First-principles data

Calculations on C₂₄H₂₂Mn₃N₂₈ in C2 with r2SCAN+rVV10 shifted to the HSE06 gap yield a refractive index at long wavelengths of 1.90, an electronic permittivity of 3.62, a refractive index at 589 nm of 2.06, a birefringence at long wavelengths of 0.451, a birefringence at 589 nm of 0.591 and an onset of direct absorption at 1 per μm of 1.86 eV. Calculations on NaLi4I5 in I4/mmm with r2SCAN+rVV10 shifted to the HSE06 gap yield a refractive index at long wavelengths of 1.98, an electronic permittivity of 3.92, a refractive index at 589 nm of 2.04, a birefringence at long wavelengths of 0.001, a birefringence at 589 nm of 0.001 and a Abbe number of 25. With r2SCAN shifted to the HSE06 gap, we obtain for RbLiF2 in C2/c a refractive index at long wavelengths of 1.41, an electronic permittivity of 1.99, a refractive index at 589 nm of 1.42, a birefringence at long wavelengths of 0.006, a birefringence at 589 nm of 0.006 and a Abbe number of 100. With r2SCAN shifted to the HSE06 gap, we obtain for perovskite CaTiO₃ in Pnma a refractive index at long wavelengths of 2.23, an electronic permittivity of 4.98, a refractive index at 589 nm of 2.32, a birefringence at long wavelengths of 0.004, a birefringence at 589 nm of 0.006 and a Abbe number of 19. Experiment gives it a refractive index of 2.34 (perovskite, at 589 nm), an electronic permittivity of 6 (300 K) and a size of the birefringence of 0.002 (perovskite, orthorhombic, single crystal, at 589 nm). Calculations on Tl2SrTe2 in R-3m with r2SCAN shifted to the HSE06 gap+SOC yield a refractive index at long wavelengths of 3.09, an electronic permittivity of 9.58, a refractive index at 589 nm of 3.81, a birefringence at long wavelengths of 0.156, a birefringence at 589 nm of 0.251 and an onset of direct absorption at 1 per μm of 1.54 eV. Calculations on CuTiF₆ in P1̄ with r2SCAN shifted to the HSE06 gap yield a refractive index at long wavelengths of 1.56, an electronic permittivity of 2.45, a refractive index at 589 nm of 1.58, a birefringence at long wavelengths of 0.050, a birefringence at 589 nm of 0.052 and a Abbe number of 52. With r2SCAN+U shifted to the HSE06 gap, we obtain for BaV2(P2O7)2 in C2/c a refractive index at long wavelengths of 1.70, an electronic permittivity of 2.89, a refractive index at 589 nm of 1.72, a birefringence at long wavelengths of 0.034, a birefringence at 589 nm of 0.039 and a Abbe number of 47. With r2SCAN shifted to the HSE06 gap, we obtain for monoclinic InVO4 in C2/m a refractive index at long wavelengths of 1.99, an electronic permittivity of 3.95, a refractive index at 589 nm of 2.04, a birefringence at long wavelengths of 0.097, a birefringence at 589 nm of 0.106 and a Abbe number of 27. Calculations on AgSiTeO₆ in C2/c with r2SCAN shifted to the HSE06 gap yield a refractive index at long wavelengths of 2.33, an electronic permittivity of 5.43, a refractive index at 589 nm of 3.19, a birefringence at long wavelengths of 0.368, a birefringence at 589 nm of 1.107 and an onset of direct absorption at 1 per μm of 2.22 eV. Calculations on C₂₄H₃₂N₆O₂S₄ in P1̄ with r2SCAN+rVV10 shifted to the HSE06 gap yield a refractive index at long wavelengths of 1.89, an electronic permittivity of 3.59, a refractive index at 589 nm of 2.08, a birefringence at long wavelengths of 0.362, a birefringence at 589 nm of 0.712 and an onset of direct absorption at 1 per μm of 2.73 eV. Calculations on BaLaFeO₄ in I4mm with r2SCAN+U shifted to the HSE06 gap yield a refractive index at long wavelengths of 2.14, an electronic permittivity of 4.60, a refractive index at 589 nm of 2.22, a birefringence at long wavelengths of 0.035, a birefringence at 589 nm of 0.035 and a Abbe number of 22. With r2SCAN+U shifted to the HSE06 gap, we obtain for FeTiV₄O₁₂ in C2 a refractive index at long wavelengths of 2.25, an electronic permittivity of 5.05, a refractive index at 589 nm of 2.44, a birefringence at long wavelengths of 0.129, a birefringence at 589 nm of 0.227 and an onset of direct absorption at 1 per μm of 1.81 eV. Calculations on PbCeAg₂Br₈ in P1̄ with r2SCAN+rVV10 shifted to the HSE06 gap yield a refractive index at long wavelengths of 2.22, an electronic permittivity of 4.91, a refractive index at 589 nm of 2.32, a birefringence at long wavelengths of 0.231, a birefringence at 589 nm of 0.525 and an onset of direct absorption at 1 per μm of 1.57 eV. Calculations on Li3Ni2CoO6 in C2/m with r2SCAN+U shifted to the HSE06 gap yield a refractive index at long wavelengths of 2.37, an electronic permittivity of 5.62, a refractive index at 589 nm of 2.72, a birefringence at long wavelengths of 0.428, a birefringence at 589 nm of 0.570 and an onset of direct absorption at 1 per μm of 2.19 eV. With r2SCAN+U shifted to the HSE06 gap, we obtain for NiMnO₂F₂ in P2/c a refractive index at long wavelengths of 2.09, an electronic permittivity of 4.37, a refractive index at 589 nm of 2.18, a birefringence at long wavelengths of 0.205, a birefringence at 589 nm of 0.248 and a Abbe number of 16. Calculations on RbLiNpSe₃ in P2₁/m with r2SCAN+rVV10 shifted to the HSE06 gap yield a refractive index at long wavelengths of 2.26, an electronic permittivity of 5.13, a refractive index at 589 nm of 2.50, a birefringence at long wavelengths of 0.232, a birefringence at 589 nm of 0.422 and an onset of direct absorption at 1 per μm of 2.21 eV. Calculations on BaFePoO₆ in C2 with r2SCAN+U shifted to the HSE06 gap yield a refractive index at long wavelengths of 2.20, an electronic permittivity of 4.82, a refractive index at 589 nm of 2.46, a birefringence at long wavelengths of 0.317, a birefringence at 589 nm of 0.596 and an onset of direct absorption at 1 per μm of 1.90 eV. Calculations on AgFeBr₄ in P4̄2c with r2SCAN+U+rVV10 shifted to the HSE06 gap yield a refractive index at long wavelengths of 2.03, an electronic permittivity of 4.13, a refractive index at 589 nm of 2.24, a birefringence at long wavelengths of 0.039, a birefringence at 589 nm of 0.091 and an onset of direct absorption at 1 per μm of 2.67 eV. With r2SCAN+rVV10 shifted to the HSE06 gap, we obtain for Rb₃CeAc₂S₆ in C2/m a refractive index at long wavelengths of 1.94, an electronic permittivity of 3.77, a refractive index at 589 nm of 1.99, a birefringence at long wavelengths of 0.075, a birefringence at 589 nm of 0.085 and a Abbe number of 30. With r2SCAN shifted to the HSE06 gap, we obtain for RbPaV₂O₇ in P4/mmm a refractive index at long wavelengths of 2.24, an electronic permittivity of 5.02, a refractive index at 589 nm of 2.45, a birefringence at long wavelengths of 0.078, a birefringence at 589 nm of 0.028 and an onset of direct absorption at 1 per μm of 2.45 eV. Calculations on KMn(SeO₄)₂ in P1̄ with r2SCAN shifted to the HSE06 gap yield a refractive index at long wavelengths of 1.76, an electronic permittivity of 3.10, a refractive index at 589 nm of 1.81, a birefringence at long wavelengths of 0.075, a birefringence at 589 nm of 0.104 and a Abbe number of 19. With r2SCAN shifted to the HSE06 gap, we obtain for marrite (AgPbAsS₃) a refractive index at long wavelengths of 2.88, an electronic permittivity of 8.31, a refractive index at 589 nm of 3.30, a birefringence at long wavelengths of 0.163, a birefringence at 589 nm of 0.247 and an onset of direct absorption at 1 per μm of 2.30 eV. Calculations on Ba₂HfTe₂S₂ in I4/mmm with r2SCAN+rVV10 shifted to the HSE06 gap yield a refractive index at long wavelengths of 2.78, an electronic permittivity of 7.73, a refractive index at 589 nm of 3.23, a birefringence at long wavelengths of 0.119, a birefringence at 589 nm of 0.087 and an onset of direct absorption at 1 per μm of 1.61 eV. With r2SCAN shifted to the HSE06 gap, we obtain for Gd₂Zr₂O₇ in C2/m a refractive index at long wavelengths of 1.87, an electronic permittivity of 3.49, a refractive index at 589 nm of 1.90, a birefringence at long wavelengths of 0.034, a birefringence at 589 nm of 0.036 and a Abbe number of 42. With r2SCAN+U shifted to the HSE06 gap, we obtain for Ba₃Cr₂MoO₉ in P6₃/mmc a refractive index at long wavelengths of 2.37, an electronic permittivity of 5.64, a refractive index at 589 nm of 2.60, a birefringence at long wavelengths of 0.053, a birefringence at 589 nm of 0.099 and an onset of direct absorption at 1 per μm of 2.61 eV. With r2SCAN+U shifted to the HSE06 gap, we obtain for RbCaCeBr₆ in P3̄1c a refractive index at long wavelengths of 1.60, an electronic permittivity of 2.55, a refractive index at 589 nm of 1.61, a birefringence at long wavelengths of 0.013, a birefringence at 589 nm of 0.014 and a Abbe number of 50. With r2SCAN+rVV10 shifted to the HSE06 gap, we obtain for C₁₂H₁₆N₃O₂ in C2/c a refractive index at long wavelengths of 1.76, an electronic permittivity of 3.09, a refractive index at 589 nm of 1.82, a birefringence at long wavelengths of 0.391, a birefringence at 589 nm of 0.504 and a Abbe number of 11. Calculations on Sr₂CuO₂ICl in I4mm with r2SCAN+rVV10 shifted to the HSE06 gap yield a refractive index at long wavelengths of 2.10, an electronic permittivity of 4.40, a refractive index at 589 nm of 2.29, a birefringence at long wavelengths of 0.252, a birefringence at 589 nm of 0.470 and an onset of direct absorption at 1 per μm of 2.69 eV. With r2SCAN shifted to the HSE06 gap, we obtain for Cs₂TlAsF₆ in Fm3̄m a refractive index at long wavelengths of 1.76, an electronic permittivity of 3.09, a refractive index at 589 nm of 1.81, a Abbe number of 18, an onset of direct absorption at 1 per μm of 3.49 eV and a calculated onset above band gap of 0.01 eV. With r2SCAN shifted to the HSE06 gap, we obtain for Ca4MnN4 in P-1 a refractive index at long wavelengths of 2.65, an electronic permittivity of 7.02, a refractive index at 589 nm of 3.01, a birefringence at long wavelengths of 0.272, a birefringence at 589 nm of 0.672 and an onset of direct absorption at 1 per μm of 1.43 eV. With r2SCAN shifted to the HSE06 gap+SOC, we obtain for CsKPo in P4/nmm a refractive index at long wavelengths of 2.12, an electronic permittivity of 4.51, a refractive index at 589 nm of 2.43, a birefringence at long wavelengths of 0.051, a birefringence at 589 nm of 0.135 and an onset of direct absorption at 1 per μm of 1.84 eV. With r2SCAN+U shifted to the HSE06 gap, we obtain for NaCr(CO3)(SO4) in P21 a refractive index at long wavelengths of 1.64, an electronic permittivity of 2.68, a refractive index at 589 nm of 1.66, a birefringence at long wavelengths of 0.168, a birefringence at 589 nm of 0.181 and a Abbe number of 45.